First-principles data

* amorphous InGaZnO4 of low density (4.75 g/cm³), O atom (bonded to 1 Ga and 2 Zn; 3.28 Å from the defect) at an O vacancy holding one H (charge -1; as H on metal; the missing O was bonded to 2 In and 1 Ga; nearest metals Ga at 1.8 Å, In at 2.2 Å, Zn at 2.7 Å, Ga at 3.0 Å and In at 3.2 Å): LAK on r2SCAN geometries (remark: such values missed their lab check; a learned potential made the glass; it may ionize in a larger cell; metals trap two of the electrons, and in HSE06 such forms are almost never as stable as charge +1; the sign means little, as η is near 1) ¹⁷O NMR quadrupolar coupling parameter C_Q -4.30 MHz